compound, symmetry, system, observed, method, remark, result
orthorhombic Bi2O2S, No. 58, -, -, RS-DDH, -, computed band-gap energy 1.41 eV
monoclinic AgAlMgSe3, No. 8, -, -, HSE06, -, computed Eg (direct) 1.922 eV; hole eff. mass (directional harmonic avg.) 0.893 m0
trigonal Pt3Se10SnZr, No. 156, ε_biax = +0.8% in the (0001) plane, -, HSE06+D3(BJ), -, average volume per atom 21.3 Å^3/atom
trigonal NbS8Se2Sn4, No. 156, +1.5% [11-20]/[0001] shear strain, -, HSE06, -, DOS near EF (about ±0.4 eV) 0.113 states/eV per atom
monoclinic Mo6Ta2W, No. 12, "[001] axis strained by +2%, remaining dimensions unchanged", -, r2SCAN, -, mean nearest-neighbor separation 2.744 Å; minimum first-shell distance around Mo 2.741 Å; maximum distance from Mo to its first-shell neighbors 2.809 Å
Cs2MgIBr3, Immm, at 1.5 GPa, -, PBEsol, -, median optical transition energy 7.880 eV
rhombohedral NiO3Ti, No. 155, "(0001) in-plane biaxial strain of -4.5%, no out-of-plane cell relaxation", -, HSE06, not the ground state, computed band-gap energy 2.80 eV
Pt5Se6Te4, P-3m1, "+1.5% uniaxial strain along [1-100], other dimensions held", -, r2SCAN+D3(BJ), -, DOS near EF (about ±0.4 eV) 0.338 states/eV per atom; strain energy 2.683 meV/atom; uniaxial tensile stress (negative in compression) 2.546 GPa
EuHg, Pm-3m, -, -, N12, -, computed band-gap energy 0.00 eV
RhRu7, Fm-3m, -, -, r2SCAN, -, formation energy from the elements 0.10 eV/atom
C26H8F4N4S2, P21/c, at 1.5 GPa, -, r2SCAN, doubtful, electron effective mass 1.69 m0
Bi2Te3, P-3m1, -1% biaxial strain in the (0001) plane, unstrained Bi2Te3 (R-3m): smallest direct gap 0.18 eV, LDA, -, computed Eg (direct) 0.632 eV
triclinic C7H7ClN2S, No. 2, pressure: 2 GPa, -, HSE06+D3, -, computed band-gap energy 4.36 eV
HfSn2Se6, C2/m, -, -, rev-vdW-DF2, -, average volume per atom 26.0 Å^3/atom
hexagonal OSc2Sn, No. 194, -, -, HSE06, -, computed band-gap energy 0.00 eV
Ca2HfBiO6, P21/c, -, -, PBEsol, -, ρ_calc 6.958 g/cc; mean nearest-neighbor separation 2.142 Å; lattice parameter a 5.635 Å; lattice constant b 5.873 Å; c lattice constant 9.886 Å; β (conventional cell) 124.7 °